Simulation summary

According to HSE06-D3(BJ)//r2SCAN+rVV10 with a ωB97M-V cluster correction, the etch step (*O)3SiF + HF(g) → (*O)2SiF2 + *OH (HF breaking the Si-O back bond; biaxially strained by -2%) on α-cristobalite SiO2(101) with 4.9 single silanols per nm² (1.57 nm² cell) (remark: r2SCAN+rVV10 missed its lab check on barriers; a lower path may exist) has an E_act (adsorbed reactants → TS) of 1.73 eV, a transition state energy ETS referenced to the free reactants of 1.10 eV and an Ea (reverse) of 0.89 eV.